## HgNa4P2 in R-3m, No. 166, -1.5% uniaxial strain along [0001]
PBEsol+D3(BJ) results
remark: doubtful
CBM effective mass: 0.70 mₑ

## PdSrF6 in R-3m, No. 166
GLLB-SC results
remark: doubtful
CBM effective mass: 2.77 mₑ

## Al2TeO6 in P-31m, No. 162, +3% biaxial strain in the (11-20) plane
PBEsol results
CBM effective mass: 0.26 mₑ

## ZrAg2Se3 in Cmc21, No. 36
PBEsol results
remark: doubtful
CBM effective mass: 0.53 mₑ

## CSe2 in Pa-3, at 1 GPa
r2SCAN+rVV10 results
CBM effective mass: 1.54 mₑ

## CaSeO3 in P21/c, +0.75% biaxial strain in the (010) plane
PBEsol results
CBM effective mass: 1.20 mₑ

## BiCaSe2Br in C2/m, No. 12
r2SCAN results
CBM effective mass: 0.32 mₑ

## Sr4GeS5 in I4/m
PBEsol results
remark: doubtful
CBM effective mass: 0.29 mₑ

## C4H5F2NO2 in P21/c, No. 14
HSE06+D3(BJ) results
CBM effective mass: 2.38 mₑ

## Ge2HfCl7F in Cm, No. 8
LDA results
remark: doubtful
CBM effective mass: 0.65 mₑ

## Al7PAs6 in R3m, No. 160, +2% biaxial strain in the (0001) plane
PBEsol results
CBM effective mass: 0.33 mₑ

## CH4N2S in P21/c
r2SCAN+D4 results
CBM effective mass: 1.08 mₑ